Simulation summary

r2SCAN+rVV10 run on Cs3PdCl in R3c finished: magnetization M = 0.00 μB per atom
r2SCAN run on WOsPt in P21/m finished: calculated electronic band gap = 0.00 eV
r2SCAN run on Ba5Sc4O11 in I4/mmm finished: V/N = 16.3 Å³/atom
r2SCAN+rVV10 run on KCuO in I4/mmm finished: magnetization M = 0.00 μB per atom
r2SCAN run on Sr2NiTeO6 in I4/m finished: largest local moment = 1.65 μB, Js = 0.00 T, ferromagnetic stabilization energy relative to the lowest competing magnetic order = -34 meV per magnetic atom
a study of an altermagnet's splitting in HSE06 (with r2SCAN+U's k-mesh correction) run on Ba4Cu3CrO8 in P42/mmc (remark: from a coarse k-mesh) finished: average altermagnetic splitting ⟨ΔE⟩ from HSE06 = 0.026 eV
rev-vdW-DF2 run on CaBi2Te4 in R-3m finished: magnetization M = 0.00 μB per atom
r2SCAN+U run on Na3CoF6 in P21/c, spin polarisation off finished: calculated electronic band gap = 3.82 eV
r2SCAN+rVV10 run on NiCoO3 in R-3 finished: magnetization M = 0.20 μB per atom
r2SCAN run on WO2Cl in C2/m finished: ΔHf = -1.79 eV atom⁻¹
r2SCAN run on LuMn2Si2C in P4/mmm finished: mass per unit volume = 7.36 g/cm^3, formation energy ΔEcp relative to the most competing phases = 93 meV per atom, cohesive energy = 5.04 eV atom⁻¹, DOS at EF = 0.33 per eV per atom
r2SCAN run on NaLaTiO4 in Ama2 finished: ΔHf = -3.18 eV atom⁻¹
r2SCAN+U run on BaMnAsF in P4/nmm finished: magnetization M = 0.00 μB per atom
r2SCAN run on Mg2MnO3 in I4/mmm finished: largest local moment = 4.11 μB, Js = 0.00 T, ferromagnetic stabilization energy relative to the lowest competing magnetic order = -94 meV per magnetic atom
r2SCAN run on CaRu3Si2 in P6/mmm finished: ΔHf = -0.48 eV atom⁻¹
r2SCAN run on La3ReN5 in I4/mcm finished: mass per unit volume = 7.96 g/cm^3, cohesive energy = 6.09 eV atom⁻¹, DOS at EF = 0.132 per eV per atom
r2SCAN run on Cs2ThU3O12 in R-3m finished: magnetization M = 0.00 μB per atom
HSE06 run on KAgS in P63/mmc finished: calculated electronic band gap = 1.38 eV
r2SCAN run on ordered Cs0.5Li1.5CdSe2 in P3m1 finished: V/N = 25.2 Å³/atom
r2SCAN run on Na2NiP in P4/nmm finished: bulk modulus K = 18 GPa
HSE06 run on K3SiCl6 in P-1 finished: calculated direct band gap = 5.43 eV
r2SCAN+rVV10 run on Lu2MgSe4 in I-4m2 finished: G-modulus = 42.2 GPa, Young's modulus = 104 GPa
PBEsol+DMFT at 600 K run on Mg4MnO5 in I4/m, double counting: following, kelvin: 600 finished: magnetic-ion PDOS normalized to the total DOS at the poorer DMFT gap edge (0 when the gap is absent or determined by a wide band) = 0.0 %, DMFT lasting moment m averaged over the Mn sites = 4.8 μB
rev-vdW-DF2 run on TiGeI6 in R-3 finished: ΔHf = -0.54 eV atom⁻¹